Simulation summary

We ran BLYP on a (010)-cut slab of Pt5In (about 12 Å thick, with Cu for the outermost Pt) and found that its density of states within about 0.2 eV of the Fermi level is 0.451 states/eV per atom. We ran PET-MAD-S 1.6 (machine-learned potential) on rhombohedral Rb4BeP2 in R-3m and found that its elastic constant C44 is 4.56 GPa, its Poisson's ratio (Hill average) is 0.323, its longitudinal speed of sound in a polycrystal is 3.124 km/s, its transverse speed of sound in a polycrystal is 1.597 km/s and its elastic Debye temperature is 161.6 K.